| Formula | Symmetry | Theory | Bulk modulus B [GPa] |
|---|---|---|---|
| SrTh5Sb3 | I4/mmm | r2SCAN+rVV10 | 70 |
| MnNiF8 | No. 12 | r2SCAN+rVV10 | 40 |
| GaVGe | No. 43 | r2SCAN+rVV10 | 112 |
| Cs2PdAuI5 | P4/mmm | DFT (r2SCAN) | 20 |
| Ba2HfOsO6 | Fm-3m | DFT (PBEsol) | 187 |
| PdNiV | No. 59 | DFT (r2SCAN) | 175 |
| Cs2TeO3 | No. 150 | DFT (r2SCAN) | 21 |
| Ba3GaN3 | P63/m | DFT (r2SCAN) | 45 |
| PaMg2N3 | No. 12 | DFT (r2SCAN) | 147 |
| CdAc3NaO6 | No. 160 | DFT (r2SCAN) | 94 |
| Mo3W25GeAs | No. 99 | DFT (r2SCAN) | 289 |
| AgAl(CO3)(OH)2 | No. 74 | r2SCAN+rVV10 | 74 |
| YLa3Si4O13 | No. 2 | DFT (r2SCAN) | 96 |
| Al3FeSb4 | No. 115 | DFT (r2SCAN) | 55 |
| orthorhombic PbSrO3 | - | DFT (r2SCAN) | 124 |
| NiBa3O4 | No. 148 | r2SCAN+U+rVV10 | 81 |